Computed values

PET-MAD-S 1.6 (machine-learned potential) predicts that TiAgGa in P4/nmm (remark: without LO-TO splitting) has a highest phonon wavenumber at q = 0 (without LO–TO splitting) of 236 1/cm.
PET-MAD-S 1.6 (machine-learned potential) predicts that Mo2PtRh in P4/mmm (remark: without LO-TO splitting) has a highest phonon wavenumber at q = 0 (without LO–TO splitting) of 211 1/cm.
r2SCAN+D3(BJ) gives LaFClI in R3m ((0001) plane strained biaxially by +1.5%) (remark: without LO-TO splitting) a highest phonon wavenumber at q = 0 (without LO–TO splitting) of 280 1/cm.
HSE gives Ca2PtAuP2 in P-6m2 (remark: without LO-TO splitting) a highest phonon wavenumber at q = 0 (without LO–TO splitting) of 295 1/cm.
r²SCAN predicts that SrRuTeO6 in P312 (remark: without LO-TO splitting) has a highest phonon wavenumber at q = 0 (without LO–TO splitting) of 672 1/cm.
r²SCAN gives MgBe2P2 in P-3m1 (remark: without LO-TO splitting) a highest phonon wavenumber at q = 0 (without LO–TO splitting) of 531 1/cm.
PET-OMAD-S (machine-learned potential) predicts that TiAuZnSn in Pmmm (remark: without LO-TO splitting) has a highest phonon wavenumber at q = 0 (without LO–TO splitting) of 252 1/cm.
r²SCAN predicts that In4Al3P6Sb in Cm (remark: without LO-TO splitting) has a highest phonon wavenumber at q = 0 (without LO–TO splitting) of 430 1/cm.